NbAl3 (space group I4/mmm), He migration by the interstitial mechanism, in the fastest direction, within the (001) plane, under 1 bar of He, as if the solution stayed dilute and no compound formed by RPBE + harmonic transition-state theory on rescaled r2SCAN geometries and vibrations (remark: not checked against measurements; one hop wasn't confirmed by a DFT saddle, so a barrier may be higher) => log10 P (permeability in atoms/m/s, T = 100 °C) -47.8, log10 P (permeability in atoms/m/s, T = 400 °C) -19.2, log10 P (permeability in atoms/m/s, T = 800 °C) -5.9
WSi₂ (space group I4/mmm, no. 139), interstitial nitrogen diffusion, direction of highest diffusivity, in the (001) plane, exposed to N₂ at 1 bar, treated as a dilute solid solution with no compound precipitation by RPBE + harmonic transition-state theory on rescaled r2SCAN geometries and vibrations (remark: not checked against measurements) => log10 P (permeability in atoms/m/s, T = 100 °C) -37.8, log10 P (permeability in atoms/m/s, T = 400 °C) -13.1, log10 P (permeability in atoms/m/s, T = 800 °C) -1.7
MoN (space group Pnma, no. 62), interstitial carbon diffusion, C on the N site with that atom kicked out in the ground state, along the fastest diffusion direction, [001], CH₄ and H₂ at 1 bar each, assuming a dilute solution and no compound formation by PBEsol + harmonic transition-state theory on rescaled r2SCAN geometries and vibrations (remark: not checked against measurements; the defect's cell may have distorted, which slightly raises its energy; a lower path may have been missed; reaching this path from the most stable site may cost more) => log10 P (permeability in atoms/m/s, T = 100 °C) -77.6, log10 P (permeability in atoms/m/s, T = 400 °C) -30.5, log10 P (permeability in atoms/m/s, T = 800 °C) -8.5
Ni₂Al₃ (space group P-3m1, no. 164), interstitial bromine diffusion, stable site: Br in place of Ni, Ni pushed out, fastest path inside the (001) plane, 1 bar partial pressure of Br₂, dilute, no compound forming by PBEsol + harmonic transition-state theory on rescaled r2SCAN geometries and vibrations (remark: not checked against measurements; the lowest interstitial has a host atom off its site, which may take a high barrier to reach; one saddle of the network is mostly a move of host atoms, with an assumed prefactor; reaching this path from the most stable site may cost more) => log10 P (permeability in atoms/m/s, T = 100 °C) -31.2, log10 P (permeability in atoms/m/s, T = 400 °C) -9.5, log10 P (permeability in atoms/m/s, T = 800 °C) 0.6
TaN (space group P-6m2, no. 187), interstitial sulfur diffusion, stable site: S in place of N, N pushed out, fastest path inside the (001) plane, 1 bar partial pressure of both H₂S and H₂, dilute, no compound forming by PBEsol + harmonic transition-state theory on rescaled r2SCAN geometries and vibrations (remark: not checked against measurements; the small cell strains the interstitial, raising its energy; the small cell strains the saddle, raising its energy; a lower path may have been missed) => log10 P (permeability in atoms/m/s, T = 100 °C) -132.6, log10 P (permeability in atoms/m/s, T = 400 °C) -64.8, log10 P (permeability in atoms/m/s, T = 800 °C) -33.3
CoSi (space group P2₁3, no. 198), interstitial nitrogen diffusion, at 1 bar N₂, assuming a dilute solution and no compound formation by RPBE + harmonic transition-state theory on rescaled r2SCAN geometries and vibrations (remark: not checked against measurements) => log10 P (permeability in atoms/m/s, T = 100 °C) -36.4, log10 P (permeability in atoms/m/s, T = 400 °C) -12.3, log10 P (permeability in atoms/m/s, T = 800 °C) -1.1